Q: What does transition-state theory on rev-vdW-DF2//r2SCAN+rVV10 give for the reaction Hf(NEtMe)4 → Hf(NEtMe)3* + NEtMe* (Hf(NEtMe)4 = tetrakis(ethylmethylamido)hafnium) on amorphous Ta2O5 with 4.7 OH/nm² (1.27 nm² cell, gas at 10 Pa) (remark: this method missed its lab check on sticking probabilities; crowded by its periodic images; one patch of a glass that a learned potential made; other bonds change too; the product can fall back, so it assumes a further step that takes 1 s; the slab has a lower form; with estimated vibrations)?
A: The log10 of the net turnover frequency in s⁻¹ at 150 °C, neglecting competing reactions is -2.3, the log10 of the net turnover frequency in s⁻¹ at 250 °C, neglecting competing reactions is -4.6, the log10 of the net turnover frequency in s⁻¹ at 350 °C, neglecting competing reactions is -6.8 and the log10 of the net turnover frequency in s⁻¹ at 450 °C, neglecting competing reactions is -8.4.